Task: estimate the DFT-LDA result for the (101) surface of Ba9In4 in I4/m (5.4 Å film).
Answer: D(E) averaged from about 0.2 eV below to about 0.2 eV above EF 0.764 states/eV per atom

Task: estimate the HISS+SOC result for a (10-10) film of MgLaPd2Ge2 (about 8 Å thick (on the ordered crystal's own axes)).
Answer: D(E) averaged from about 0.2 eV below to about 0.2 eV above EF 0.371 states/eV per atom

Task: estimate the HISS result for TiTa (010) in Cmmm, No. 65 (t_film = 8.0 Å).
Answer: D(E) averaged from about 0.2 eV below to about 0.2 eV above EF 0.945 states/eV per atom

Task: estimate the DFT (PBEsol) result for FeCu8 (001) in I4/mmm, No. 139 (t_film = 3.5 Å) (remark: not the ground state; doubtful).
Answer: D(E) averaged from about 0.2 eV below to about 0.2 eV above EF 0.753 states/eV per atom

Task: estimate the r2SCAN meta-GGA result for VPt4Pd2 in C2/m.
Answer: D(E) averaged from about 0.2 eV below to about 0.2 eV above EF 0.939 states/eV per atom

Q: What does HSE12 give for MgPt5Al2 (100) in I4/mmm, No. 139 (t_film = 8.0 Å)?
A: The D(E) averaged from about 0.2 eV below to about 0.2 eV above EF is 0.291 states/eV per atom.

Q: What does r2SCAN meta-GGA give for face-centered cubic Zr (110) (t_film = 4.7 Å)?
A: The D(E) averaged from about 0.2 eV below to about 0.2 eV above EF is 1.153 states/eV per atom.

Q: What does HSE06 hybrid DFT give for the (101) surface of Zr4CoPd in P4/mcc (6.2 Å film)?
A: The D(E) averaged from about 0.2 eV below to about 0.2 eV above EF is 0.701 states/eV per atom.

Q: What does DFT (PBEsol) give for PtPd4Cu4 (100) in I4/mmm, No. 139 (t_film = 8.0 Å)?
A: The D(E) averaged from about 0.2 eV below to about 0.2 eV above EF is 1.143 states/eV per atom.

Task: estimate the rMS-RPBEl result for La3AuGa2 (110) in P4/mmm, No. 123 (t_film = 10.6 Å).
Answer: D(E) averaged from about 0.2 eV below to about 0.2 eV above EF 0.876 states/eV per atom

Task: estimate the optPBE-vdW result for Nb8Mn (100) in I4/mmm, No. 139 (t_film = 14.5 Å).
Answer: D(E) averaged from about 0.2 eV below to about 0.2 eV above EF 1.074 states/eV per atom

Q: What does BEEF-vdW give for ZrRuFeSn (110) in F-43m, No. 216 (t_film = 4.4 Å)?
A: The D(E) averaged from about 0.2 eV below to about 0.2 eV above EF is 1.048 states/eV per atom, the electron spin polarization in an energy window around EF is -67.02 % and the maximum site-projected spin moment is 1.908 Bohr magnetons.

Task: estimate the r2SCAN meta-GGA result for the (110) surface of Mg3HfPd4 in P4/mmm (11.5 Å film).
Answer: D(E) averaged from about 0.2 eV below to about 0.2 eV above EF 0.441 states/eV per atom

Q: What does r2SCAN meta-GGA give for La3Pd2CuAl3 (10-10) in P-62m, No. 189 (t_film = 18.8 Å)?
A: The D(E) averaged from about 0.2 eV below to about 0.2 eV above EF is 0.625 states/eV per atom.

Task: estimate the HISS+SOC result for Ta2VMo3 in P4/mmm, No. 123.
Answer: D(E) averaged from about 0.2 eV below to about 0.2 eV above EF 0.586 states/eV per atom

Task: estimate the r2SCAN meta-GGA result for CoNi2Zn (100) in I4/mmm, No. 139 (t_film = 3.5 Å).
Answer: D(E) averaged from about 0.2 eV below to about 0.2 eV above EF 1.058 states/eV per atom, electron spin polarization in an energy window around EF -67.53 % and maximum site-projected spin moment 2.023 Bohr magnetons

Task: estimate the r2SCAN meta-GGA result for RbAgInCl6 (100) in C2, No. 5 (t_film = 3.5 Å).
Answer: D(E) averaged from about 0.2 eV below to about 0.2 eV above EF 0.415 states/eV per atom

Q: What does r2SCAN meta-GGA give for NbVB (100) in I4/mmm, No. 139 (t_film = 9.9 Å)?
A: The D(E) averaged from about 0.2 eV below to about 0.2 eV above EF is 0.635 states/eV per atom.

Task: estimate the DFT-LDA result for the (100) surface of NbW4Mo in C2/m (15.5 Å film).
Answer: D(E) averaged from about 0.2 eV below to about 0.2 eV above EF 0.608 states/eV per atom

Q: What does DFT-LDA give for MnFeAl2 in Fm-3m, No. 225?
A: The D(E) averaged from about 0.2 eV below to about 0.2 eV above EF is 1.194 states/eV per atom, the average band velocity magnitude at EF is 2.255 10⁵ m/s, the electron spin polarization in an energy window around EF is -82.76 % and the maximum site-projected spin moment is 1.892 Bohr magnetons.

Task: estimate the GAM result for the (100) surface of LaRhGeO in P4/nmm (6.2 Å film).
Answer: D(E) averaged from about 0.2 eV below to about 0.2 eV above EF 0.398 states/eV per atom

Task: estimate the HSE06 hybrid DFT result for BaAgZn2 (11-20) in R3m, No. 160 (t_film = 11.2 Å).
Answer: D(E) averaged from about 0.2 eV below to about 0.2 eV above EF 0.596 states/eV per atom

Task: estimate the HISS result for half-Heusler MgPdSb (110) in F-43m, No. 216 (t_film = 11.1 Å).
Answer: D(E) averaged from about 0.2 eV below to about 0.2 eV above EF 0.288 states/eV per atom

Q: What does HSE06 hybrid DFT give for the (100) surface of BaPt2Zn4 in P42/mnm (11.8 Å film)?
A: The D(E) averaged from about 0.2 eV below to about 0.2 eV above EF is 0.294 states/eV per atom.